Computed values

compound, system, method, remark, result
amorphous HfO2 with 6.7 OH per 100 Å² of surface, "reaction O-H* + Ru(EtCp)2 → O-Ru(EtCp)* + EtCpH (Ru(EtCp)2 = bis(ethylcyclopentadienyl)ruthenium) at a full inhibitor layer of trimethoxy(propyl)silane (bound by Si(nPr)(OMe)3 + H* → SiC5H13O2* + CH4O; 2.5 per nm²), 1.19 nm² surface unit cell, gas-phase pressure of 10 Pa", transition-state theory on rev-vdW-DF2//r2SCAN+rVV10, "not checked against measurements; from a constrained structure, not a true saddle; one patch of a glass that a learned potential made; with estimated vibrations", "E_a(from adsorbed state, 250 °C) in the Arrhenius rate law 4.59 eV; log10 of the first-order rate constant for reaction of the adsorbed species, in s⁻¹, at 250 °C -31.8; log10 of the reactive sticking coefficient at 250 °C -45.0"
bare W(110), "reaction Ta(NMe2)5 → Ta(NMe2)4* + NMe2* (Ta(NMe2)5 = pentakis(dimethylamido)tantalum) at a full inhibitor layer of acetylacetone (enol) (bound by Hacac → C5H7O2* + ½ H2; 2.7 per nm²), less one molecule per cell,, 1.48 nm² cell, gas at 10 Pa", transition-state theory on r2SCAN+rVV10, not checked against measurements; with estimated vibrations, "E_a(from adsorbed state, 250 °C) in the Arrhenius rate law 1.29 eV; log10 of the frequency factor for reaction of the adsorbed molecule in s⁻¹ at 250 °C 9.6; log10 of the first-order rate constant for reaction of the adsorbed species, in s⁻¹, at 250 °C -2.8; log₁₀ of the forward reaction rate per surface site (s⁻¹) at 250 °C, back reaction ignored -8.8"
amorphous Si3N4 with 4.3 NH2 and 4.3 NH per 100 Å² of surface, "reaction Ru(tmm)(CO)3 → Ru(tmm)(CO)2* + CO (Ru(tmm)(CO)3 = tricarbonyl(trimethylenemethane)ruthenium) at a full inhibitor layer of hexafluoroacetylacetone (enol) (bound by Hhfac + NH2* → C5HO2F6* + NH3; 1.7 per nm²), less one molecule per cell,, 1.16 nm² surface unit cell, gas-phase pressure of 10 Pa", transition-state theory on rev-vdW-DF2//r2SCAN+rVV10, not checked against measurements; an unconfirmed saddle; its edge-sharing tetrahedra may be unusually reactive; one patch of a glass that a learned potential made; the slab has a lower form; with estimated vibrations, "E_a(from adsorbed state, 250 °C) in the Arrhenius rate law 1.86 eV; log10 of the first-order rate constant for reaction of the adsorbed species, in s⁻¹, at 250 °C -4.5; lg(k_rev/s⁻¹), T = 250 °C 6.9; log10 of the reactive sticking coefficient at 250 °C -16.8"
bare Cu(111) slab, "reaction [C8H17S]* + Ru(EtCp)2 → EtCp* + [C8H17S]Ru(EtCp) (Ru(EtCp)2 = bis(ethylcyclopentadienyl)ruthenium) at a full inhibitor layer of 1-octanethiol (bound by OctSH → C8H17S* + ½ H2; 6.1 per nm²), less one molecule per cell,, 1.48 nm² surface unit cell, gas-phase pressure of 10 Pa", transition-state theory on r2SCAN+rVV10, "not checked against measurements; a higher saddle may lie on the way; an inhibitor lifts off the surface, over an unknown barrier; from a constrained structure, not a true saddle; includes a rearrangement of the surface; the top may be a constrained point on the way into the layer; with estimated vibrations", "E_a(from adsorbed state, 250 °C) in the Arrhenius rate law 2.69 eV; log10 of the frequency factor for reaction of the adsorbed molecule in s⁻¹ at 250 °C 13.9; log10 of the first-order rate constant for reaction of the adsorbed species, in s⁻¹, at 250 °C -12.0; log10 of the reactive sticking coefficient at 250 °C -31.3"
bare Mo(110) slab, "reaction HfCl4 → HfCl3* + Cl* at a full inhibitor layer of pyridine (bound by pyridine → C5H4N* + ½ H2; 4.6 per nm²), less one molecule per cell,, 1.54 nm² surface unit cell, gas-phase pressure of 10 Pa", transition-state theory on r2SCAN+rVV10, "not checked against measurements; an unconfirmed saddle; the inhibitors move aside, over an unknown barrier; with estimated vibrations", "E_a(from adsorbed state, 250 °C) in the Arrhenius rate law 0.68 eV; log10 of the frequency factor for reaction of the adsorbed molecule in s⁻¹ at 250 °C 13.1; log10 of the first-order rate constant for reaction of the adsorbed species, in s⁻¹, at 250 °C 6.5; lg(k_rev/s⁻¹), T = 250 °C 10.8; log₁₀ of the forward reaction rate per surface site (s⁻¹) at 250 °C, back reaction ignored 4.1"
bare (100) face of TiN, "reaction [C2H3O2]* + HfCl4 → Cl* + [C2H3O2]HfCl3* at a full inhibitor layer of acetic acid (bound by AcOH → C2H3O2* + ½ H2; 5.6 per nm²), 1.78 nm² surface unit cell, gas-phase pressure of 10 Pa", transition-state theory on optB88-vdW//r2SCAN+rVV10, "not checked against measurements; from a constrained structure, not a true saddle; with estimated vibrations", "E_a(from adsorbed state, 250 °C) in the Arrhenius rate law 1.36 eV; log10 of the first-order rate constant for reaction of the adsorbed species, in s⁻¹, at 250 °C -1.5; log10 of the reactive sticking coefficient at 250 °C -14.4"
amorphous SiO2 with 4.1 OH per 100 Å² of surface, "reaction OH* + OctPO3H2 → C8H18O3P* + H2O (OctPO3H2 = octylphosphonic acid), 2.90 nm² surface unit cell, gas-phase pressure of 10 Pa", transition-state theory on ωB97M-V//r2SCAN+rVV10, r2SCAN+rVV10 missed its lab check on sticking probabilities; one patch of a glass that a learned potential made; the slab has a lower form; with estimated vibrations, "E_a(from adsorbed state, 250 °C) in the Arrhenius rate law 0.95 eV; log10 of the first-order rate constant for reaction of the adsorbed species, in s⁻¹, at 250 °C 2.6; lg(k_rev/s⁻¹), T = 250 °C 6.1; log10 of the reactive sticking coefficient at 250 °C -2.3"
Si(100)-(2×1) with H-Si-Si-H surface dimers (one H per dimer atom), "reaction Ru(tmm)(CO)3 → Ru(tmm)(CO)2* + CO (Ru(tmm)(CO)3 = tricarbonyl(trimethylenemethane)ruthenium) at a full inhibitor layer of butylphosphonic acid (bound by BuPO3H2 + H* → PC4H10O3* + H2; 5.1 per nm²), 1.18 nm² surface unit cell, gas-phase pressure of 10 Pa", transition-state theory on rev-vdW-DF2//r2SCAN+rVV10, "not checked against measurements; a surface atom is drawn up, over an unknown barrier; from a constrained structure, not a true saddle; its electronic state is in doubt; other bonds change too; with estimated vibrations", "E_a(from adsorbed state, 250 °C) in the Arrhenius rate law 5.32 eV; log10 of the first-order rate constant for reaction of the adsorbed species, in s⁻¹, at 250 °C -36.9; log10 of the reactive sticking coefficient at 250 °C -50.8"
amorphous Al2O3 slab terminated by 7.2 F per nm², "reaction F* + RuO4 → RuO4F* (bound by one of its O in the place of that F), 1.11 nm² surface unit cell, gas-phase pressure of 10 Pa", transition-state theory on r2SCAN+rVV10, this method missed its lab check on sticking probabilities; one patch of a glass that a learned potential made; the slab has a lower form, "E_a(from adsorbed state, 250 °C) in the Arrhenius rate law 1.00 eV; log10 of the frequency factor for reaction of the adsorbed molecule in s⁻¹ at 250 °C 12.1; log10 of the first-order rate constant for reaction of the adsorbed species, in s⁻¹, at 250 °C 2.5; lg(k_rev/s⁻¹), T = 250 °C 10.1; log₁₀ of the forward reaction rate per surface site (s⁻¹) at 250 °C, back reaction ignored -1.3"
bare Ru(0001) slab, "reaction Ta(NMe2)5 → Ta(NMe2)4* + NMe2* (Ta(NMe2)5 = pentakis(dimethylamido)tantalum), 1.01 nm² surface unit cell, gas-phase pressure of 10 Pa", transition-state theory on rev-vdW-DF2//r2SCAN+rVV10, this method missed its lab check on sticking probabilities; crowded by its periodic images, "E_a(from adsorbed state, 250 °C) in the Arrhenius rate law 0.07 eV; log10 of the first-order rate constant for reaction of the adsorbed species, in s⁻¹, at 250 °C 12.0; lg(k_rev/s⁻¹), T = 250 °C 2.5; log10 of the reactive sticking coefficient at 250 °C 0.0"
"Mo native oxide, modeled as a-MoO3 with 4.1 OH/nm²", "reaction O-H* + Ru(acac)3 → O-Ru(acac)2* + Hacac (Ru(acac)3 = tris(acetylacetonato)ruthenium), 1.46 nm² surface unit cell, gas-phase pressure of 10 Pa", transition-state theory on r2SCAN+rVV10, "this method missed its lab check on sticking probabilities; an electron probably moves on adsorption; an upper limit; from a constrained structure, not a true saddle; one patch of a glass that a learned potential made; the adsorbed molecule is an ion; with estimated vibrations", "E_a(from adsorbed state, 250 °C) in the Arrhenius rate law 1.03 eV; log10 of the frequency factor for reaction of the adsorbed molecule in s⁻¹ at 250 °C 10.5; log10 of the first-order rate constant for reaction of the adsorbed species, in s⁻¹, at 250 °C 0.5"
H-covered Si0.5Ge0.5(100)-(2×1) in which both atoms of every dimer carry one H each, "reaction BuSH → SBu* + H* (by S-H scission, opening one of the surface's Si-Ge bonds; BuSH = butanethiol), 1.22 nm² surface unit cell, gas-phase pressure of 10 Pa", transition-state theory on ωB97M-V//r2SCAN+rVV10, r2SCAN+rVV10 missed its lab check on sticking probabilities; a higher saddle may lie on the way; one random arrangement of the alloy; the saddle covers only part of the step, "E_a(from adsorbed state, 250 °C) in the Arrhenius rate law 1.28 eV; log10 of the first-order rate constant for reaction of the adsorbed species, in s⁻¹, at 250 °C -0.8; lg(k_rev/s⁻¹), T = 250 °C -3.1; log₁₀ of the forward reaction rate per surface site (s⁻¹) at 250 °C, back reaction ignored -9.4"
amorphous Ta2O5 with 4.7 OH per 100 Å² of surface, "reaction O-H* + MoF6 → O-MoF5* + HF, 1.27 nm² surface unit cell, gas-phase pressure of 10 Pa", transition-state theory on HSE06-D3(BJ)//r2SCAN+rVV10, "r2SCAN+rVV10 missed its lab check on sticking probabilities; a lower path may exist; a proton moves first, over the path's highest saddle; includes a surface proton's move; one patch of a glass that a learned potential made; other bonds change too; the slab has a lower form", "E_a(from adsorbed state, 250 °C) in the Arrhenius rate law 0.04 eV; log10 of the first-order rate constant for reaction of the adsorbed species, in s⁻¹, at 250 °C 12.7"
amorphous TiO2 with 4.1 OH per 100 Å² of surface, "reaction [C4H9S]* + Ru(EtCp)2 → EtCp* + [C4H9S]Ru(EtCp) (Ru(EtCp)2 = bis(ethylcyclopentadienyl)ruthenium) at a full inhibitor layer of butanethiol (bound by BuSH + OH* → C4H9S* + H2O; 2.7 per nm²), less one molecule per cell,, 1.46 nm² surface unit cell, gas-phase pressure of 10 Pa", transition-state theory on rev-vdW-DF2//r2SCAN+rVV10, "not checked against measurements; a higher saddle may lie on the way; from a constrained structure, not a true saddle; one patch of a glass that a learned potential made; the constraint may raise the top; the products lie above the transition state; with estimated vibrations", "E_a(from adsorbed state, 250 °C) in the Arrhenius rate law 2.08 eV; log10 of the first-order rate constant for reaction of the adsorbed species, in s⁻¹, at 250 °C -7.4; log10 of the reactive sticking coefficient at 250 °C -19.6"
Cu2O(100) with 5.6×10¹⁴ cm⁻² bridging OH (copper native oxide model), "reaction Ru(tmm)(CO)3 → Ru(tmm)(CO)2* + CO (Ru(tmm)(CO)3 = tricarbonyl(trimethylenemethane)ruthenium) at a full inhibitor layer of bis(dimethylamino)dimethylsilane (bound by SiMe2(NMe2)2 + H* → SiC4H12N* + C2H7N; 1.4 per nm²), less one molecule per cell,, 1.43 nm² surface unit cell, gas-phase pressure of 10 Pa", transition-state theory on HSE06-D3(BJ)//r2SCAN+rVV10, not checked against measurements; an unconfirmed saddle; with estimated vibrations, "E_a(from adsorbed state, 250 °C) in the Arrhenius rate law 1.52 eV; log10 of the first-order rate constant for reaction of the adsorbed species, in s⁻¹, at 250 °C -1.7; lg(k_rev/s⁻¹), T = 250 °C 6.7; log10 of the reactive sticking coefficient at 250 °C -12.9"
bare Pt(111), "reaction BuPO3H2 → O2P(OH)Bu* + H* (by O-H scission; BuPO3H2 = butylphosphonic acid), 1.07 nm² cell, gas at 10 Pa", transition-state theory on rev-vdW-DF2//r2SCAN+rVV10, this method missed its lab check on sticking probabilities; its electronic state is in doubt, "E_a(from adsorbed state, 250 °C) in the Arrhenius rate law 0.57 eV; log10 of the first-order rate constant for reaction of the adsorbed species, in s⁻¹, at 250 °C 7.2; lg(k_rev/s⁻¹), T = 250 °C 9.1; log10 of the reactive sticking coefficient at 250 °C -0.2"
"hydroxylated monoclinic ZrO2(-111), with 4.5 bridging OH per nm²", "reaction O-H* + Ru(tmm)(CO)3 → O-Ru(CO)3(tmm·H)* (Ru(tmm)(CO)3 = tricarbonyl(trimethylenemethane)ruthenium) at a full inhibitor layer of bis(dimethylamino)dimethylsilane (bound by SiMe2(NMe2)2 + H* → SiC4H12N* + C2H7N; 2.3 per nm²), 1.33 nm² cell, gas at 10 Pa", transition-state theory on optB88-vdW//r2SCAN+rVV10, "not checked against measurements; from a constrained structure, not a true saddle; other bonds change too; the reference layer relaxed to a lower form; with estimated vibrations", "E_a(from adsorbed state, 250 °C) in the Arrhenius rate law 4.56 eV; log10 of the first-order rate constant for reaction of the adsorbed species, in s⁻¹, at 250 °C -30.7; log10 of the reactive sticking coefficient at 250 °C -44.6"
a-WO3 with 4.1 OH/nm² (W native oxide model), "reaction O-H* + HfCp2Cl2 → O-Hf(C5H5)2Cl* + HCl (HfCp2Cl2 = dichlorobis(cyclopentadienyl)hafnium), 1.46 nm² surface unit cell, gas-phase pressure of 10 Pa", transition-state theory on optB88-vdW//r2SCAN+rVV10, r2SCAN+rVV10 missed its lab check on sticking probabilities; a lower path may exist; a structure isn't fully relaxed; one patch of a glass that a learned potential made, "E_a(from adsorbed state, 250 °C) in the Arrhenius rate law 0.52 eV; log10 of the first-order rate constant for reaction of the adsorbed species, in s⁻¹, at 250 °C 6.7; lg(k_rev/s⁻¹), T = 250 °C 7.7; log10 of the reactive sticking coefficient at 250 °C -0.9"